With transition-state theory on rev-vdW-DF2//r2SCAN+rVV10, we obtain for ZrCl4 adsorbed on a full inhibitor layer of (dimethylamino)trimethylsilane (bound by SiMe3(NMe2) + H* → SiC3H9* + C2H7N; 2.5 per nm²), less one molecule per cell, on a-HfO₂ with an OH site density of 6.7 sites/nm² (1.19 nm² cell) (remark: not checked against measurements; one patch of a glass that a learned potential made; with estimated vibrations) an Arrhenius desorption activation energy of the intact molecule at 250 °C of 1.79 eV, a log10 of the rate coefficient for molecular desorption in s⁻¹ at 150 °C of -2.3, a log10 of the rate coefficient for molecular desorption in s⁻¹ at 250 °C of 1.8 and a log10 of the rate coefficient for molecular desorption in s⁻¹ at 350 °C of 4.6.